Calculations on a surface Ti atom (bonded to 5 N, and to Cl of the adsorbate; 0.1 Å above the adsorbate-free surface's top heavy atom; one of 2 alike) beside reacted Cl2 (split into 2 × Cl (on Ti)) on pristine TiN (100) facet (areal coverage of 0.86 per square nanometer) with r²SCAN on r²SCAN+rVV10 geometries (remark: other products may be lower) yield a Ti Bader charge (ground state) of 1.95 e and a Bader charge of Ti with the core hole (hole charge included) of 1.57 e.